Computed values

amorphous Al2O3 with fluorine, reconstructed, recoil ejection of F from the surface, single recoil event of 8.471 eV, outermost F knocked outward at 0° to the surface normal, 1 F-Al bond to the substrate, 1.11 nm² supercell at 0 K / r2SCAN molecular dynamics (remark: a learned potential made the glass) / kinetic energy of the F along the normal (at 6 fs): 6.91 eV / kinetic energy of the F along the normal (at 12.91 fs): 4.84 eV / kinetic energy of the F along the normal (at 19.71 fs): 3.43 eV / kinetic energy of the F along the normal (at 29.48 fs): 2.24 eV / kinetic energy of the F along the normal (at 41.2 fs): 1.54 eV / kinetic energy of the F along the normal (at 54.76 fs): 1.16 eV
pristine Mo(100) after an uptake of 7.6 F atoms nm⁻², recoil ejection of F from the surface, F atom 0.01 Å below the topmost atom, with 2 F-Mo bonds to the surface, 6.058 eV recoil along the outward surface normal, 0.79 nm² cell, 0 K, single trajectory / r2SCAN molecular dynamics (remark: the fragment may still share charge with the slab where its flight was stopped) / kinetic energy of the F along the normal (at 7.08 fs): 5.01 eV / kinetic energy of the F along the normal (at 15.23 fs): 3.46 eV / kinetic energy of the F along the normal (at 23.38 fs): 2.43 eV / kinetic energy of the F along the normal (at 35.24 fs): 1.56 eV